- Mn1 Np1 O8 Sc2 (Cmmm): r2SCAN+U absolute value of the nuclear quadrupole coupling constant of scandium 13.6 MHz, highest NQR transition frequency for Sc 2.75 MHz